ordered Si$_{0.5}$Sn$_{0.5}$ in P3m1, No. 156
functional: r2SCAN
electron effective mass: 0.13 m_0

VAu$_{4}$ in C2/m, No. 12, -0.8% (001) biaxial strain
functional: HSE06
magnetic moment: 0.00 μB per atom
measured: unstrained VAu4 (I4/m): saturation moment per atom 0.2 μB (0 K, approximate value, ordered alloy)